First-principles data

Crystal & Space group & System & Theory & Remark & γ$_{surf}$ [J m-2] \\
\hline
cubic MnFeRh$_{2}$ & Fm-3m & (111) face & r2SCAN meta-GGA & - & 2.50 \\
rhombohedral Ca$_{2}$Lu$_{2}$O$_{5}$ & R-3m & (0001) face & r²SCAN+rVV10 & - & 0.37 \\
Sc5ZrC4 & C2/m & (100) surface & r2SCAN meta-GGA & - & 1.12 \\
Zr15Ag2Hg2Sb & P42/m & (001) surface & r²SCAN+rVV10 & - & 1.99 \\
cubic CaPt$_{3}$Ti$_{4}$O$_{12}$ & Im-3 & (321) face & r2SCAN meta-GGA & may be polar & 1.20 \\
Ni3Si & Pm-3m & (211) surface, no spin & r2SCAN meta-GGA & - & 2.45 \\
ScGe2 & Cmcm & (150) surface & DFT-LDA & - & 1.35 \\
monoclinic ordered Cd$_{0.25}$Zn$_{0.75}$O & P2$_{1}$ & (10-2) face & r2SCAN meta-GGA & - & 1.01 \\
InTiTaO6 & P312 & (10-12) surface & r2SCAN meta-GGA & - & 1.03 \\
orthorhombic CuHgBeAlTe$_{4}$ & P222$_{1}$ & (210) face & r²SCAN+rVV10 & - & 0.44 \\
monoclinic titanium trisulfide & P2$_{1}$/m & (10-1) face & r²SCAN+rVV10 & - & 0.38 \\
orthorhombic VMnP & Pnma & (013) face & r²SCAN+rVV10 & - & 2.27 \\
Li11InMo6O24 & P1 & (1-10) surface & r2SCAN meta-GGA & - & 0.41 \\
monoclinic InAlS$_{3}$ & Cc & (31-1) face & r2SCAN meta-GGA & - & 0.46 \\
orthorhombic Na$_{2}$Li$_{2}$Cu$_{6}$Mg$_{2}$As$_{4}$S$_{13}$ & I222 & (011) face & r2SCAN meta-GGA & may be polar & 0.43 \\
monoclinic Sr$_{2}$ScInO$_{4}$F$_{2}$ & P2$_{1}$/c & (012) face & r2SCAN meta-GGA & - & 1.02 \\
orthorhombic Hf$_{2}$N$_{2}$Po & Immm & (001) face & r2SCAN meta-GGA & may be polar & 1.14 \\
WPt3 & Cm & (001) surface & r2SCAN meta-GGA & - & 2.31 \\
orthorhombic Li$_{2}$BiSbS$_{4}$ & Pmn2$_{1}$ & (100) face & r²SCAN+D4 & - & 0.45 \\
trigonal Ti$_{2}$Ni$_{5}$Pd & P3m1 & (0001) face, ISPIN = 1 & r2SCAN meta-GGA & - & 1.56 \\
CaOsO3 & Pnma & (101) surface & r2SCAN meta-GGA & - & 1.44 \\
trigonal Ti$_{14}$Nb$_{5}$O$_{4}$N$_{17}$ & P3m1 & (0001) face & r2SCAN meta-GGA & - & 0.04 \\
Cu6Sn5 & C2/c & (112) surface & RPBE & - & 0.57 \\
Cu3SeCl2 & Imm2 & (051) surface & r2SCAN meta-GGA & - & 0.19 \\
cubic ordered GaSb$_{0.75}$As$_{0.25}$ & P-43m & (111) face & r²SCAN+rVV10 & may be polar & 0.90 \\
hexagonal ErScNi & P-62m & (10-10) face, ISPIN = 1 & r2SCAN meta-GGA & - & 1.31 \\
monoclinic Ti$_{7}$Si$_{16}$TeO$_{48}$ & P2 & (110) face & r2SCAN meta-GGA & - & 0.66 \\
cubic Pd$_{6}$Zn$_{2}$B & Fm-3m & (211) face & r2SCAN meta-GGA & perhaps lowered by a distortion & 1.46 \\
orthorhombic CuScO$_{3}$ & Pnma & (100) face & r2SCAN meta-GGA & - & 1.56 \\
rhombohedral Pd$_{3}$Pb$_{3}$Bi$_{4}$ & R-3 & (0001) face & r²SCAN+rVV10 & - & 0.64 \\
orthorhombic Cs$_{3}$Pt$_{6}$Sn$_{2}$Ge$_{4}$ & Fmmm & (001) face & r2SCAN meta-GGA & - & 0.27 \\
ZnSnN2 & P-4m2 & (201) surface & r2SCAN meta-GGA & may be polar & 1.95 \\